compound; system; functional; bond length from W to oxo [Å]; bond length from W to hydroxide [Å]; shortest bond length from W to water [Å]; longest bond length from W to water [Å]
[WO2(OH)(H2O)3]+ in aqueous media; singlet state, distorted octahedral geometry; B3LYP-D4/C-PCM with no outer waters; 1.725; 1.892; 2.171; 2.277